First-principles data

tetradymite-type Bi2Te2Se by r²SCAN+rVV10 -> energy of exfoliation 18.0 meV Å⁻², ionisation energy of a free-standing layer 5.656 eV, areal magnetization of an isolated monolayer 0 μB per nm², computed monolayer Eg,dir − Eg 0.31 eV, computed band gap shift of the free-standing single layer relative to the bulk 0.61 eV
tetragonal BiTl2Ca (space group P4/mmm, tetragonal), (112) surface by r²SCAN+rVV10 -> E_vac − EF 3.65 eV
hexagonal Pb3BaO4 (space group P-62c, hexagonal) by r2SCAN meta-GGA -> formation enthalpy -1.68 eV per atom
cubic ZrRb2Br6 (space group Fm-3m, cubic) by r²SCAN+rVV10 -> bulk modulus 17 GPa